Computed values

the (0 1 0) AuCaSr2 surface (space group Pnma) (film thickness 20.6 Å) was studied in GGA-PBEsol, where its surface energy equals 0.47 J m⁻².